Simulation summary

| formula | system | functional | remark | ground-state Ga partial charge from intrinsic atomic orbitals [e] |
|---|---|---|---|---|
| amorphous SiO2 on an amorphous InGaZnO4 substrate | Ga atom (bonded to 4 O at 1.78 to 1.93 Å; 4.3 Å from the defect's centre; 1.1 Å into the amorphous InGaZnO4 from the interface) at C on O's site with added H (charge +5; 5.2 Å into the amorphous InGaZnO4 from the interface) in a stack | DFT-HSE06 | one small model of the interface; includes a wider rearrangement of the stack; an unsure alignment; atoms move off their sites | 1.13 |